Simulation summary

Ca3Ag3AsP2 (P3) by DFT-r2SCAN -> energy relative to the P-62m order with 67% unlike pairs 1.916 meV/atom